- amorphous InGaZnO4 of low density (5.24 g/cm³), Ga atom (bonded to 5 O; 3.73 Å from the defect) at interstitial H (charge +1; as a hydroxyl; nearest metals Ga at 2.4 Å, Ga at 2.5 Å, Ga at 2.5 Å, Ga at 2.6 Å and Zn at 2.8 Å): DFT (r2SCAN) (remark: not checked against measurements; a learned potential made the glass; without the cell's charged background, about 0.2 eV higher per unit of positive charge; with the core hole its sign may differ) initial-state Ga 1s binding-energy shift (relative to its element's mean in the defect-free film) 0.16 eV, initial-state Ga 1s binding-energy shift (relative to the same atom without the defect) 0.06 eV